Simulation summary

Crystal	Space group	Theory	Remark	Highest phonon wavenumber at q = 0 (without LO–TO splitting) [cm⁻¹]
Ca-Co-Au compound Ca₂Co₃Au	R3̄m, no. 166	r2SCAN+rVV10	without LO-TO splitting	240
Ta-Pt compound TaPt₃	Fm3̄m, no. 225	HISS	without LO-TO splitting	164
InGa₄AlAs₆ (indium gallium aluminum arsenide)	Pmm2, no. 25	PET-MAD-S 1.6 (machine-learned potential)	without LO-TO splitting	380
Li₄NiPtSe₄ (lithium nickel platinum selenide)	Cm, no. 8	SevenNet-l3i5 (machine-learned potential)	without LO-TO splitting	328